Calculated properties

At the HISS level, NbTa3Rb4O12 (Im-3m) (same cell size and shape as K4Ta3NbO12) shows a calculated direct gap Eg,dir of 4.080 eV. At the r²SCAN+D3(BJ)-ATM level, HfSc2O5 (C2/c) (same cell size and shape as Lu2HfO5) shows a calculated direct gap Eg,dir of 4.552 eV. At the PBEsol level, AlGaN2 (R-3m) (under 4 GPa) shows a calculated direct gap Eg,dir of 2.878 eV. At the HSE06 level, BeZnS2 (I-42d) shows a calculated direct gap Eg,dir of 4.153 eV and a harmonic average of the effective mass of holes over crystal directions of 0.446 m₀. According to PBE0-1/3, NbKO3 (R-3) has a calculated direct gap Eg,dir of 7.141 eV. At the GW (G0W0@HSE06) level, Ga5C3N (P63mc) shows a calculated direct gap Eg,dir of 1.494 eV. At the DD-PBE0 level, Al3InAs2Sb2 (R3m) (under 1.5 GPa) shows a calculated direct gap Eg,dir of 1.024 eV. According to HSE06, AgCu3Ba2O4 (C2/m) has a calculated direct gap Eg,dir of 2.869 eV.